Computed values

With r2SCAN, we obtain for VCrAs4 in Cm a bulk modulus of 95 GPa.
With r2SCAN, we obtain for MgCo2Ge2 in I4/mmm a mean Bader charge (Mg) of 1.66 e, a mean Bader charge (Co) of -0.29 e and a mean Bader charge (Ge) of -0.54 e.
Calculations on Na6HgF12 in R-3 with r2SCAN yield an energy of formation of -2.11 eV/atom.
With r2SCAN, we obtain for ZrTi2Ga4 in I4/mmm a mean Bader basin volume (Zr) of 16.1 Å³, a mean Bader basin volume (Ti) of 11.6 Å³ and a mean Bader basin volume (Ga) of 19.1 Å³.
Calculations on BaPb2(BO3)2 in P-3 with HSE06 yield a calculated least direct gap of 4.43 eV, a calculated band gap with spin-orbit coupling of 4.22 eV and a calculated least direct gap with spin-orbit coupling of 4.39 eV.
Calculations on KEuPSe4 in P2_1/m with r²SCAN+rVV10 shifted to the HSE06 gap yield a calculated onset above band gap of 0.07 eV, an onset of direct absorption at 10 per μm of 1.71 eV, a direct absorption at 589 nm of 13 per μm and an efficiency of an ideal solar cell 0.5 μm thick by direct absorption of 26.4 %.
Calculations on SrYIr4 in F-43m with r2SCAN yield a nearest neighbours (Ir–Ir) of 2.69 Å, a nearest neighbours (Sr–Ir) of 3.16 Å and a nearest neighbours (Y–Ir) of 3.16 Å.
Calculations on La3PtN in Pnma with r2SCAN yield a colour CIELAB (L*) of 73, a colour CIELAB (a*) of -2, a colour CIELAB (b*) of 20 and a colour CIELAB (C*) of 20.
With r2SCAN, we obtain for BaCu3Sb2 in C2/m a field gradient Vzz (Ba) of -2.28 ×10²¹ V/m², a field gradient's asymmetry (Ba) of 0.02, a quadrupole coupling size (Ba) of 13.0 MHz and a highest NQR line (Ba) of 6.51 MHz.
With r2SCAN, we obtain for Sr2Ca2Ga3 in C2/m a mean Bader basin volume (Sr) of 24.5 Å³, a mean Bader basin volume (Ca) of 17.9 Å³ and a mean Bader basin volume (Ga) of 43.3 Å³.
With r²SCAN+U, we obtain for Ra2Cu2CmNbO8 in P4/mmm a mean Bader basin volume (Ra) of 24.4 Å³, a mean Bader basin volume (Cu) of 10.4 Å³, a mean Bader basin volume (Cm) of 16.1 Å³, a mean Bader basin volume (Nb) of 8.7 Å³ and a mean Bader basin volume (O) of 12.5 Å³.
With r2SCAN, we obtain for Sc2PtP in Amm2 a nearest neighbours (Pt–P) of 2.61 Å, a nearest neighbours (Sc–Pt) of 2.71 Å and a nearest neighbours (Sc–P) of 2.72 Å.